compound  case  method  remark  initial-state Zn 1s core-level binding energy shift relative to the Zn average in the defect-free film [eV]  initial-state Zn 1s core-level shift (CLS) from the same atom's binding energy in the pristine structure [eV]
low-density amorphous InGaZnO₄ (5.53 g/cm³)  Zn atom (bonded to 4 O; 2.88 Å from the defect) at interstitial H (charge +1; as a hydroxyl; nearest metals Ga at 2.4 Å, In at 2.7 Å, Ga at 2.8 Å, Zn at 2.9 Å and Ga at 2.9 Å)  r2SCAN meta-GGA  not checked against measurements; a learned potential made the glass; without the cell's charged background, about 0.2 eV higher per unit of positive charge; with the core hole its sign may differ  -0.12  0.15